At the r²SCAN level, monoclinic Sr2RhGe2 [C2/m] shows a Re(ε) at 633 nm of 2.5 and an ε_2 at 633 nm of 14.
At the HSE level, CsRbF3 [Cm] shows a calculated lowest direct bandgap of 3.23 eV.